First-principles data

With ωB97X-D3(BJ), we obtain for gaseous CFBrI2 (name: bromofluorodiiodomethane) a vibrational zero-point energy of 0.245 eV, a lowest harmonic wavenumber ν̃_min of 110 cm^-1 and a highest harmonic vibrational frequency of 1088 cm^-1.